First-principles data

According to rVV10, Ga4Ge3Se4Sn [#8] has an average distance between Ge and its 4 nearest neighbours of 2.493 Å and an average distance between Sn and its 4 nearest neighbours of 2.599 Å.
At the DFT (r2SCAN) level, C4GeSi4Sn [#8] shows an average distance between Ge and its 4 nearest neighbours of 2.310 Å and an average distance between C and its 4 nearest neighbours of 1.989 Å.